First-principles data

adsorbed MoO(OH) + adsorbed H → adsorbed MoO + adsorbed H2O on Si-terminated Mo3Si(110) by rev-vdW-DF2 (remark: this method puts whole depositions too far uphill) => energy of reaction with all species adsorbed separately 0.76 eV
dissociation of adsorbed cyclo[CH(SiCl2)CHCHCHCH] into adsorbed Cp and adsorbed SiCl2 on Si-terminated C54-TiSi2(111) by RPBE//rev-vdW-DF2 (remark: not checked against measurements; the surface itself rearranges) => energy of reaction with all species adsorbed separately -0.21 eV
fragmentation of adsorbed Ta(C2H4)Cl4 into TaCl4 and C2H4 adspecies on Al-terminated Al3Ta(110) by optB88-vdW//rev-vdW-DF2 (remark: this method puts whole depositions too far uphill; the program warned about an electronic state) => energy of reaction with all species adsorbed separately -0.44 eV
the reaction tmm* + O* → CH2C(CH)CH2* + OH* on Ru(0001), tmm: trimethylenemethane by r2SCAN+rVV10//rev-vdW-DF2 (remark: not checked against measurements) => energy of reaction with all species adsorbed separately 0.95 eV
OH-terminated α-cristobalite SiO2(101), 4.9 single SiOH/nm², reaction O-H* + SiMe2(NMe2)2 → O-SiMe2(NMe2)* + HNMe2 (first ligand exchange), 1.63 nm² surface cell by HSE06-D3(BJ)//r2SCAN+rVV10 (remark: not checked against measurements; the by-product is still bonded) => reaction energy to the adsorbed product state, referenced to the separated reactants, before desorption -0.42 eV
the reaction BH2Cl* → BH2* + Cl* on Mo(110) by r2SCAN+rVV10//rev-vdW-DF2 (remark: not checked against measurements) => energy of reaction with all species adsorbed separately -1.05 eV
elementary step CH3N* + * → CH2N* + H* on Rh(111) by rev-vdW-DF2 (remark: not checked against measurements) => energy of reaction with all species adsorbed separately 0.17 eV
β-Si3N4(0001) with 6.0 OH and 6.0 NH per nm², carrying the product of Mo(CO)6 → Mo(CO)5* + CO, reaction Mo(CO)5* + H2 → Mo(CO)5(H2) (which leaves the surface), 1.50 nm² cell by HSE06-D3(BJ)//r2SCAN+rVV10 (remark: not checked against measurements; the slab has a lower form) => adsorbed-product state energy with respect to the isolated reactants -0.03 eV, ΔE_rxn (separated reactants → separated products) 0.57 eV, energy cost of desorbing the volatile by-product 0.60 eV
clean silicon (001) surface with a 2×1 reconstruction, reaction SnCl4(g) → SnCl3* + Cl* (dissociative adsorption; the two halves go to the two atoms of one dimer) at whichever two nearby dimer atoms give the lowest path (bare Si and bare Si), 2.36 nm² surface cell by r2SCAN+rVV10 (remark: not checked against measurements) => reaction energy from separated reactants to product -3.57 eV
the reaction Sc(acac)* + H* → Sc* + Hacac* on Sc/Si-terminated ScSi(010) (axes c < a < b), Hacac: acetylacetone (enol), acac: acetylacetonate by r2SCAN+rVV10//rev-vdW-DF2 (remark: this method puts whole depositions too far uphill; the program warned about an electronic state) => energy of reaction with all species adsorbed separately 3.24 eV
the reaction CpH* → (Cp)* + H* on Ir(111) by r2SCAN+rVV10//rev-vdW-DF2 (remark: not checked against measurements) => energy of reaction with all species adsorbed separately -0.46 eV
amorphous phase of SnO2, reaction Sn-O + HF → Sn-F + H-O of one molecule with one Sn-O bond, attack on the Sn of an SnO5 unit at one 2.05 Å bond chosen for a low saddle point, leaving O shared by 3 Sn at 106° and 126° to that bond by rev-vdW-DF2 on r2SCAN+rVV10 geometries (remark: the same calculation in r2SCAN+rVV10 missed its lab check on reaction energies; a learned potential made the glass; other bonds change too; the search is unsure in glasses with a metal; the molecule falls apart with no barrier; the attacked bond doesn't fully break) => reaction energy ΔE referenced to the isolated molecule and the bare glass, negative if favorable -0.68 eV
non-crystalline HfO2 with 6.7 surface OH groups per square nanometer, reaction O-H* + SiMe2(nBu)(NMe2) → O-SiMe2(nBu)* + HNMe2 (SiMe2(nBu)(NMe2) = butyl(dimethylamino)dimethylsilane), 1.19 nm² supercell by rev-vdW-DF2//r2SCAN+rVV10 (remark: not checked against measurements; one patch of a glass that a learned potential made) => adsorbed-product state energy with respect to the isolated reactants -1.82 eV, ΔE_rxn (separated reactants → separated products) -0.98 eV, energy cost of desorbing the volatile by-product 0.83 eV
HfSi(210) surface reaction HN(CH3)2* → N(CH3)2* + H* (Si-terminated slab, cell edges b < c < a) by optB88-vdW//rev-vdW-DF2 (remark: not checked against measurements) => energy of reaction with all species adsorbed separately 0.38 eV
dissociation of adsorbed B2 into 2 adsorbed B atoms on Al/Ni-terminated NiAl(110) by RPBE//rev-vdW-DF2 (remark: not checked against measurements; the surface itself rearranges) => energy of reaction with all species adsorbed separately 0.01 eV
α-AlF3(01-12) with an added AlF3 monomer, ligand transfer F* + BCl3 → Cl* + BFCl2, which hands Cl to the added Al atom (originally bonded to 5 F; already with 2 Cl in place of as many F), 1.92 nm² surface cell by rev-vdW-DF2//r2SCAN+rVV10 (remark: not checked against measurements; other bonds change too) => reaction energy to the adsorbed products, referenced to the separated reactants, excluding desorption 0.14 eV
CH2NH2(a) → CH2(a) + NH2(a) on the (110) face of CsCl-prototype RuSi terminated by both Ru and Si by optB88-vdW//rev-vdW-DF2 (remark: not checked against measurements) => energy of reaction with all species adsorbed separately 0.30 eV
step in which adsorbed WOCl4 and adsorbed SiH3 react to give adsorbed WOCl3 and adsorbed SiH3Cl on Si-terminated tetragonal WSi2(112) by RPBE//rev-vdW-DF2 (remark: this method puts whole depositions too far uphill; the surface itself rearranges) => energy of reaction with all species adsorbed separately 0.26 eV
*SiI4 → *SiI3 + *I on the Ni/Si-terminated NiSi(111) facet by optB88-vdW//rev-vdW-DF2 (remark: not checked against measurements) => energy of reaction with all species adsorbed separately -1.87 eV
hydroxylated ZrO2(-111) in the monoclinic phase, with 4.5 bridging OH/nm², reaction O-H* + Ru(tmm)(CO)3 → O-Ru(CO)3(tmm·H)* (Ru(tmm)(CO)3 = tricarbonyl(trimethylenemethane)ruthenium) at a full inhibitor layer of aniline (bound by aniline + OH* → C6H6N* + H2O; 2.3 per nm²), 1.33 nm² supercell by r2SCAN+rVV10 (remark: not checked against measurements) => adsorbed-product state energy with respect to the isolated reactants 0.18 eV
clean (110) facet of W, reaction [C5H7O2]* + Hf(MeCp)2Me(OMe) → Me* + [C5H7O2]Hf(MeCp)2(OMe)* (Hf(MeCp)2Me(OMe) = methoxo(methyl)bis(methylcyclopentadienyl)hafnium) at a full inhibitor layer of acetylacetone (enol) (bound by Hacac → C5H7O2* + ½ H2; 2.7 per nm²), 1.48 nm² supercell by rev-vdW-DF2//r2SCAN+rVV10 (remark: not checked against measurements) => adsorbed-product state energy with respect to the isolated reactants 0.32 eV
clean (111) facet of Cu, reaction Hf(NMe2)4 → Hf(NMe2)3* + NMe2* (Hf(NMe2)4 = tetrakis(dimethylamido)hafnium) at a full inhibitor layer of ethanol (bound by EtOH → C2H5O* + ½ H2; 4.7 per nm²), 1.48 nm² supercell by optB88-vdW//r2SCAN+rVV10 (remark: not checked against measurements; a product has no bond to the surface, and might desorb; includes a rearrangement of the surface; the inhibitors move aside, over an unknown barrier) => adsorbed-product state energy with respect to the isolated reactants -1.06 eV
hydrogenated amorphous silicon nitride (SiN:H) with 20% H (modelled as Si44N62H26), reaction Si-H + NH3 → Si-NH2 + H2 of one molecule with one Si-H bond, at one 1.49 Å bond picked for a low product, with the attacked Si bonded to 1 H and 3 N, and the leaving H to 1 Si by r2SCAN+rVV10 (remark: this method missed its lab check on reaction energies; the glass is a bond-switching model; other bonds change too) => net reaction energy (zero at infinitely separated molecule and glass, byproduct evolved as free gas, exothermic negative) -0.93 eV
reaction ZrCl4* + H* → ZrCl3* + HCl* on Si-terminated ZrSi2(021) (axes c < a < b) by optB88-vdW//rev-vdW-DF2 (remark: this method puts whole depositions too far uphill) => energy of reaction with all species adsorbed separately 1.36 eV